Calculated properties

According to r²SCAN+rVV10, LiPSe$_{4}$Zn (space group I-4, #82) (evaluated at temperature T = 600 K) has a 3rd-order/2nd-order force ratio in percent for thermal displacements with classical statistics of 26, a Γ$_{4ph}$ as a percentage of Γ$_{total}$ for heat-carrying phonons of 25 and an off-diagonal contribution to lattice thermal conductivity in percent of 11. At the r²SCAN with spin–orbit coupling level, holes in the valence band of C$_{4}$H$_{8}$BNaO$_{4}$ (space group C2/c, #15) shows a (S²σ/τ)_max at T = 300 K of 8.1 ×10¹⁰ W/(m K² s), a (S²σ/τ)_max at T = 600 K of 11 ×10¹⁰ W/(m K² s) and a (S²σ/τ)_max at T = 900 K of 11 ×10¹⁰ W/(m K² s).